Simulation summary

Hf0.5Zr0.5O2/SiO2 on Si(001), O atom (bonded to 1 H at 0.97 Å, 1 Si at 1.70 Å and 1 Zr at 2.22 Å; bonded to the added H; 2.3 Å into the amorphous SiO2 from the SiO2/Hf0.5Zr0.5O2 interface nearest the channel's lower face) at interstitial H (charge +1; 2.8 Å into the amorphous SiO2 from the SiO2/Hf0.5Zr0.5O2 interface nearest the channel's lower face) in a stack by r²SCAN ΔSCF on HSE06 geometries (remark: atoms' shifts narrowly missed their lab check; one small model of the interface) => core-level O 1s binding-energy shift (relative to the mean line inside the amorphous SiO2 on the channel's upper face without the defect) 1.45 eV